| Compound | System | Theory | Remark | Arrhenius activation energy of the surface reaction starting from the adsorbed state at 250 °C [eV] | log10 of the forward rate constant from the adsorbed state (s⁻¹) at 250 °C | log10 γ (γ = reaction probability per collision) at 250 °C |
|---|---|---|---|---|---|---|
| bare W(110) | reaction ZrCl4 → ZrCl3* + Cl* at a full inhibitor layer of butanethiol (bound by BuSH → C4H9S* + ½ H2; 6.1 per nm²), 1.48 nm² cell, gas at 10 Pa | transition-state theory on rev-vdW-DF2//r²SCAN+rVV10 | not checked against measurements; from a constrained structure, not a true saddle; the top may be a constrained point on the way into the layer; with estimated vibrations | 4.07 | -27.1 | -41.1 |